- RuWV₄, (110) slab, ca. 8 Å thick, outermost ruthenium exchanged for iron: DFT-r2SCAN D(E) averaged from about 0.2 eV below to about 0.2 eV above E_F 0.902 states/eV per atom
- Au₃V₂(110) surface (space group No. 129), 7.0 Å thin film: DFT-PBEsol (remark: not the ground state; doubtful) avg. NN distance r_NN 2.634 angstrom, film thickness t from the outermost nuclear positions 4.867 angstrom, shortest interatomic contact 2.422 angstrom